First-principles data

With r2SCAN+rVV10, we obtain for the reaction H2S(g) → SH* + H* (dissociative adsorption) at two bonded surface atoms (bare Si and bare Si) on Si(110) surface with its remaining dangling bonds terminated by H (1.25 nm² slab cell) a zero-point vibrational energy (ZPVE) correction to the barrier height, measured from the adsorbed state of -0.08 eV, a zero-point energy correction to the transition-state energy relative to the separated reactants of 0.01 eV, a zero-point vibrational energy (ZPVE) correction to the adsorption energy of the reactant before it reacts of 0.09 eV and a ZPE correction to the reaction energy, separated reactants → product of 0.08 eV.
With r2SCAN+rVV10, we obtain for the etch step (*O)3Si(CH3) + H2O(g) → (*O)2Si(CH3)(OH) + *OH (H2O breaking the Si-O back bond) on α-cristobalite SiO2(101) at a single-silanol coverage of 4.9 groups/nm² (periodic slab with a lateral area of 1.63 nm²) a ZPE correction to E_a (adsorbed state → TS) of -0.09 eV, a ZPE correction to the transition-state energy relative to the separated reactants of 0.00 eV, a zero-point vibrational energy (ZPVE) correction to the pre-reaction adsorption energy of 0.08 eV and a zero-point energy correction to the reaction energy relative to the separated reactants of 0.08 eV.